First-principles data

KCN₇ (potassium 5-azidotetrazolate) (P2₁/c) by r2SCAN meta-GGA -> bulk over shear modulus 2.76, longitudinal sound speed 3.46 km/s, transverse sound speed 1.71 km/s, mean sound speed 1.92 km/s, Debye temperature 234 K, minimum lattice thermal conductivity 0.64 W/(m K)
Ba₂YCu₄O₈ (Y-124) (Cmmm) by r2SCAN meta-GGA -> electrons per atom (filled shells, O 2p) 5.1, band centre from the Fermi level (filled shells, O 2p) -3.17 eV
BaZnF₄ (barium zinc fluoride) (I4/mcm) by r2SCAN meta-GGA -> distance to the next valence band 0.00 eV
Sr3Ni2Cu4P6 (Immm) by r2SCAN meta-GGA -> width of hyperbolic range 0.00 eV, mean interband ε2 from 800 to 2500 nm 27
BaMg₁₂ (I4/mmm) by r2SCAN meta-GGA -> unscreened plasma energy of free electrons 4.07 eV, least unscreened plasma energy over polarisations 3.49 eV, lowest plasmon 10.11 eV, plasmonic quality −ε1/ε2 at 633 nm 1.6, sunlight absorbed by an opaque piece 19 %, daylight through a 10 nm film 24 %
CaHf2Rh3 (P4/mmm) by r2SCAN meta-GGA -> interband ε2 (3 eV) 9.4, interband ε2 (5 eV) 12
C₁₅H₁₃Cl₄N₃Zn (Imm2) by r2SCAN+rVV10 -> computed band gap 2.39 eV
Co₂VZr₂ (Immm) by r2SCAN meta-GGA -> magnetic moment 0.00 μB per atom
YWN3 (Pmc21) by r2SCAN meta-GGA -> volume 12.9 Å³ per atom
Al₂Ga₃ (Fdd2) by r2SCAN meta-GGA -> reflectance (450 nm) 90 %, reflectance (550 nm) 90 %, reflectance (633 nm) 90 %, reflectance (650 nm) 90 %
Ba2LaIn2Bi4 (C2/m) by r2SCAN+rVV10 -> plasma frequency 2.26 eV, rms Fermi velocity 4.37 ×10⁵ m/s, resistivity times mean free path 46.1 ×10⁻¹⁶ Ω m², lowest plasma frequency 1.35 eV, highest plasma frequency 2.83 eV, resistivity times mean free path along best axis 33.0 ×10⁻¹⁶ Ω m²
C₁₈H₂₄N₂O₄ (P1̄) by r2SCAN + SOC -> valence spin splitting 0.00 meV, valence spin splitting coefficient α 0.00 eV Å, conduction spin splitting 0.00 meV, conduction spin splitting coefficient α 0.00 eV Å
InP₂Se₃Y₆ (C2/m) by r2SCAN meta-GGA -> field gradient Vzz (In) 13.8 ×10²¹ V/m², field gradient's asymmetry (In) 0.29, quadrupole coupling size (In) 258 MHz, highest NQR line (In) 42.7 MHz, field gradient Vzz (P) 0.71 ×10²¹ V/m², field gradient's asymmetry (P) 0.05
AuGeMg (F4̄3m) by r2SCAN meta-GGA -> states at the Fermi level 0.34 per eV per atom
MgPdSn₂Sr (P4/nmm) by r2SCAN meta-GGA -> colour CIELAB (L*) 73, colour CIELAB (a*) -4, colour CIELAB (b*) 2, colour CIELAB (C*) 4
C₈H₂₀N₂NiO₆ (P2₁/c) by r2SCAN+rVV10 -> quadrupole coupling size (Ni) 28.8 MHz, highest NQR line (Ni) 14.9 MHz
MoO₆TiZr (Pc) by r2SCAN+U -> mean Bader basin volume (Zr) 10.0 Å³, mean Bader basin volume (Ti) 6.9 Å³, mean Bader basin volume (Mo) 10.7 Å³, mean Bader basin volume (O) 12.9 Å³
OOsPY (P4/nmm) by r2SCAN meta-GGA -> quadrupole coupling size (O) 0.132 MHz, highest NQR line (O) 0.040 MHz
MnSe₂Tl (R3̄m) by r2SCAN meta-GGA -> magnetic moment 1.01 μB per atom
Cl₉Cu₂K₃ (P3̄m1) by r2SCAN meta-GGA -> electrons per atom (filled shells, K 3p) 6.0, band centre from the valence band top (filled shells, K 3p) -11.54 eV, electrons per atom (filled shells, Cu 3d) 9.2, band centre from the valence band top (filled shells, Cu 3d) -3.22 eV, electrons per atom (filled shells, Cl 3p) 5.5, band centre from the valence band top (filled shells, Cl 3p) -1.63 eV
K6Hg2O (Fm-3m) by r2SCAN meta-GGA -> volume 39.2 Å³ per atom
CrCuSrTe₃ (P2₁/m) by r2SCAN+rVV10 -> mean spins with what they induce (Cr) 3 μB
Cl₄Np₂O₅ (P1̄) by r2SCAN+rVV10 -> formation energy -2.11 eV per atom
BaIn₂S₂Te₂ (Cccm) by r2SCAN+rVV10 -> bulk over shear modulus 1.81, longitudinal sound speed 3.19 km/s, transverse sound speed 1.80 km/s, mean sound speed 2.00 km/s, Debye temperature 185 K, minimum lattice thermal conductivity 0.37 W/(m K)